With transition-state theory on r²SCAN+rVV10, we obtain for the reaction Cl* + H* → HCl(g) (recombinative desorption) at neighbouring atoms of two dimers in one row (Si-Cl and Si-H) on otherwise H-covered Si0.5Ge0.5(001)-2×1 (2.46 nm² cell) (remark: this method missed its lab check on barriers; one random arrangement of the alloy; the products lie above the transition state) a log10 of the rate constant of crossing the barrier in s⁻¹ (400 °C) of -8.3, a log10 of the rate constant of crossing the barrier in s⁻¹ (600 °C) of -3.1, a log10 of the rate constant of crossing the barrier in s⁻¹ (800 °C) of 0.1 and a log10 of the rate constant of crossing the barrier in s⁻¹ (1000 °C) of 2.3.
With transition-state theory on HSE06-D3(BJ)//r²SCAN+rVV10, we obtain for the reaction NH3(g) → NH2* + H* (dissociative adsorption) at neighbouring atoms of two dimers in one row (bare Si and bare Si) on Si(001)-(2×1):H surface, apart from the reacting sites (2.36 nm² surface cell) (remark: r2SCAN+rVV10 missed its lab check on barriers) a log10 of the rate constant of crossing the barrier in s⁻¹ (from the adsorbed state, 400 °C) of 10.0, a log10 of the rate constant of crossing the barrier in s⁻¹ (from the adsorbed state, 600 °C) of 10.6, a log10 of the rate constant of crossing the barrier in s⁻¹ (from the adsorbed state, 800 °C) of 11.0 and a log10 of the rate constant of crossing the barrier in s⁻¹ (from the adsorbed state, 1000 °C) of 11.3.